r²SCAN+rVV10 gives Mo3Ir3Si (#176) a B_0 of 311 GPa.